Computed values

SevenNet-0+D3(BJ) (machine-learned potential) gives KSnFI2 (space group P21/m) (remark: doubtful: it relaxed to a cell whose proportions differ from the given one's by over 8%) a bulk modulus of 12 GPa. DFT (r2SCAN) predicts that a neutral Ba_{i} center in ordered BaMg0.5Zn1.5Ga2 (space group P-4m2) (30-atom cell) has a density of states within about 0.4 eV of the Fermi level of 0.407 states/eV per atom. DD-r2SCANH gives a neutral Ba vacancy (next to 5 F and 4 O) in Ba2CrO3F (space group P4/nmm) (28-atom cell) a calculated widest gap near the Fermi level of 1.704 eV, a calculated gap between filled and empty levels of 0.000 eV, a net spin moment of the cell of 10 μB and a largest spin moment on one atom of 2.743 μB. SevenNet-l3i5 (machine-learned potential) predicts that the (11-20) surface of LaAuSn (space group P63mc) (9.5 Å film) has a surface energy of 0.7 J/m2.